Calculations on ordered Si0.5Ge0.5O2 in Cmmm with PBE yield a bulk modulus of 237 GPa.
With PET-OMAD-S (machine-learned potential), we obtain for ordered Si0.5Ge0.5 in P-3m1 a lowest optical phonon at the zone centre (negative if imaginary) of 45.64 cm⁻¹.
With PET-OMAD-S (machine-learned potential), we obtain for MoO3 (molybdenum(VI) oxide) in Cmcm (remark: doubtful: it includes the strain energy of another functional's geometry) an energy relative to the P21/c structure of 49.70 meV/atom.
With PBEsol, we obtain for In2GaAsSb2 in P3m1 (+2% uniaxial strain along [1-100]) an energy relative to the unstrained cell of 2.142 meV/atom and a uniaxial stress, positive in tension of 1.228 GPa.
Calculations on ordered Cs0.5Rb0.5I4 in Pc (-2% biaxial strain in the (001) plane) with PBE yield a longest distance from I to its first shell of neighbours of 3.313 Å and a strain normal to the (001) plane of 1.771 %.
With WC, we obtain for calcite CaCO3 in R-3c (+1.5% shear strain between [1-100] and [0001]) (remark: doubtful) a mean electron effective mass of 2.13 m_e.
With PET-OMat-S (machine-learned potential), we obtain for a two-dimensional (2D) nanosheet of MoS2 (molybdenum disulphide) (+1.5% uniaxial strain along a shortest lattice vector) (remark: without LO-TO splitting) a highest zone-center phonon frequency of 458 cm-1.
With PBE+U, we obtain for CsHgNiF6 in Imma a lattice constant a of 7.706 Å, a lattice constant b of 7.751 Å and a lattice constant c of 10.43 Å.
With MACE-MPA-0 (machine-learned potential), we obtain for La2PbSnO6 in P4/mmm (remark: without LO-TO splitting) a highest zone-center phonon frequency of 624 cm-1.
With PET-OMat-S (machine-learned potential), we obtain for ZrRuN2 in R-3m (+1.2% shear strain between [0001] and [1-100]) (remark: without LO-TO splitting) a highest zone-center phonon frequency of 597 cm-1.
Measurements on Cs2NaFeF6 (Fm-3m) find a = 8.739 Å (elpasolite, metastable high-pressure phase, diffraction). Calculations on Cs2NaFeF6 in Fm-3m with LDA yield a lattice constant a of 8.481 Å, a density of 4.995 g/cm³ and a mean distance to the nearest neighbour of 2.188 Å.
With PBE, we obtain for Mn2AuZn in P4/mmm (remark: not the ground state) a lattice constant a of 3.174 Å, a lattice constant c of 6.121 Å, a density of 10.02 g/cm³ and a mean distance to the nearest neighbour of 2.693 Å.